Calculated properties

compound  symmetry  system  functional  remark  result
HfTaCrN3  C2/m  -  PBEsol  -  cell volume per atom 10.2 Å^3/atom
Ag3In  C2/m  Zn substituting for In, 1 in 8  MACE-MPA-0 (machine-learned potential)  -  ΔE_sub 0.13 eV
AlAgZr  P63/mmc, #194  -  rev-vdW-DF2  -  average DOS within approximately ±0.2 eV of the Fermi level 0.899 states/eV per atom
Ag3PdLa4  P4/mmm, #123  Pt-on-Ag substitution (14-fold site), sublattice concentration 1/12  SG4  doubtful: it includes the strain energy of another functional's geometry  ΔE_sub -1.65 eV